First-principles data

rhombohedral Sb [R-3m] (+3% biaxial strain in the (10-10) plane, other dimensions held) was studied in DFT-PBEsol, where its lowest ω_opt(Γ) (< 0 if imaginary) equals 92.65 cm^-1.
Al2Ga2As3Sb [No. 5] ((001) plane strained biaxially by -1%) was studied in HISS, where its lowest ω_opt(Γ) (< 0 if imaginary) equals 86.56 cm^-1.